* 8H-SiC, (0001) biaxial strain, ε_∥ = +1%, ε_⊥ = 0: LDA calculated bandgap energy 1.7 eV; vs experiment: unstrained SiC (8H, P63mc): band gap 2.86 eV (indirect, exciton gap)